Computed values

Crystal; Space group; System; Method; Remark; Result
4H-silicon carbide; P6_3mc; sulfur-on-silicon substitution (S_Si), k configuration on the Si sublattice, M(q = +2) = 0 μ_B, M(q = +1) = 1 μ_B; DD-r²SCAN + one-dimensional multiphonon theory with HSE06 coupling; "the same atoms are lower as another defect; the carrier changes its orbital on the way; such values missed their lab check badly, and real capture can be far faster"; hole-capture cross section of the +1 charge state at 300 K, direct multiphonon process 1.7e-20 cm²
ferroelectric orthorhombic hafnia; -; yttrium-on-hafnium substitution (Y_Hf), total magnetic moment 1 μB for q = 0 and 0 μB for q = -1; HSE06 + one-dimensional multiphonon theory; "the same atoms are lower as another defect; from an extrapolated curve; near or past the s-wave limit, so it only shows fast capture; such values missed their lab check badly, and real capture can be far faster"; "hole-capture cross section of the -1 charge state at 300 K, direct multiphonon process 1.1e-13 cm²; hole-capture cross section of the -1 charge state at 150 K, direct multiphonon process 1.5e-13 cm²; hole-capture cross section of the -1 charge state at 450 K, direct multiphonon process 8.7e-14 cm²; direct multiphonon rate coefficient for hole capture at T = 300 K into the defect with initial charge q = -1 6.7e-07 cm³/s; E_a of the hole-capture cross-section σ_p(T) around 300 K (initial charge state q = -1) -0.01 eV"